According to HSE06+BSE, GaAlP$_2$ (R3m) (pressurized to 3 GPa) has a BSE refractive index at 589 nm of 3.324.
At the HSE06+BSE level, zinc blende ZnS (biaxial ε$_∥$ = -3%, (111) plane) shows a BSE refractive index at 589 nm of 2.592. Experiment gives unstrained ZnS (cubic, F-43m) a refractive index of 2.35 (at 633 nm, bulk, mean index).